We ran HSE06 on Al7NiPt2Ru4 (space group No. 12) and found that its calculated band gap is 0.00 eV.
When Mn5B2 (space group C2/c) is calculated with SevenNet-l3i5 (machine-learned potential), the volume is 9.4 Å³/atom.
When EuCsTe2 (space group No. 194) is calculated with v2-sregTM, the net magnetic moment is 1.51 μB/atom.
We ran PBEsol on TaMnIr2 (space group Pmmm) (+0.75% biaxial strain in the (001) plane) (remark: not the ground state) and found that its longest distance from Mn to its first shell of neighbours is 2.746 Å and its strain normal to the (001) plane is -0.795 %.
When CuScO3 (space group No. 167) (at the lattice parameters of GdCuO3) is calculated with OFR2, the density of states within about 0.2 eV of the Fermi level is 0.304 states/eV per atom.
When Fe2AuCo2NiGa2 (space group P-4m2) is calculated with PBEsol, the density is 10.64 g/cm³, the mean distance to the nearest neighbour is 2.515 Å, the lattice constant a is 3.733 Å, the lattice constant c is 6.991 Å and the mean distance from the Au site to its 12 nearest neighbours is 2.643 Å.
We ran r2SCAN on Sn4SiGe3 (space group Pmm2) and found that its volume is 28.3 Å³/atom.
When Co2UGe2 (space group No. 123) is calculated with PBEsol (remark: doubtful), the density of states within about 0.4 eV of the Fermi level is 1.635 states/eV per atom.